Calculated properties

PBEsol+DMFT predicts that C10H8Cl2CuI2N2 (P-1) has a largest lasting moment of a d shell in the paramagnet of 0.711 μB and a largest instantaneous moment of a d shell of 0.861 μB.